crystal; symmetry; method; energy of formation [eV per atom]
PdBi4I2; I4/mcm; r2SCAN+rVV10; -0.16
ThC4; C2/m; r2SCAN meta-GGA; -0.14
PtHf2N2Br4; C2/m; r2SCAN+D4; -1.37
KTa2O5; Cmmm; r2SCAN+rVV10; -2.92
Nb4CuSi; P4/mcc; r2SCAN meta-GGA; -0.28
LaPt2Si2; P4/nmm; r2SCAN meta-GGA; -1.19
TlGeCl3; P21/m; r2SCAN+rVV10; -1.10
KZnAs; Pnma; HSE06+D3; -0.52
Ra2CuZn; R3m; r2SCAN meta-GGA; -0.05
ScWTcRu; F-43m; r2SCAN meta-GGA; -0.34
HgZn3Te4; I-42m; r2SCAN+rVV10; -0.44
Zr2SiAsSe2; P-4m2; r2SCAN+rVV10; -1.23
Nb2MoGe; Ama2; r2SCAN meta-GGA; -0.34
TaPdPt2; I4/mmm; r2SCAN meta-GGA; -0.72
Bi(HF2)F4; P-1; r2SCAN+rVV10; -1.90
SnCl2·H2O; Pnma; r2SCAN meta-GGA; -1.07
TaNbN2Cl2; Pmmn; r2SCAN+rVV10; -1.41
SrGa3; I41/amd; r2SCAN+rVV10; -0.53
Zn2GeSiSb4; I-4; r2SCAN+rVV10; -0.01
K4TeS2; R-3m; r2SCAN+rVV10; -1.14
MgCo2B2; I4/mmm; r2SCAN meta-GGA; -0.23
Rb2KGe3Cl9; P-1; r2SCAN+rVV10; -1.56
Na2BaSrH6; R3; r2SCAN meta-GGA; -0.45
Rb2TlPb3F9; Amm2; r2SCAN meta-GGA; -2.50